DFT results

[DFT-HSE06] CaAg2SiSe4 in I222: magnetic moment = 0.00 μB/atom
[DFT-r2SCAN] Cu6ZnGa3 in P21/m: magnetic moment = 0.00 μB/atom
[DFT-PBEsol] Cu13Ge2 in P-1: magnetic moment = 0.00 μB/atom
[DFT-r2SCAN] Hf8Ti2FeSb5 in I422 (remark: the magnetic order is undecided): magnetic moment = 0.13 μB/atom
[r2SCAN+rVV10] AlSe in R3m: magnetic moment = 0.00 μB/atom
[DFT-r2SCAN] Ca2Au15Sn2 in R-3m: magnetic moment = 0.00 μB/atom
[r2SCAN+rVV10] Sc3MgIn in Cmcm (remark: the magnetic order is undecided): magnetic moment = 0.16 μB/atom
[r2SCAN+rVV10] Zr6PtPb2 in P-62m: magnetic moment = 0.00 μB/atom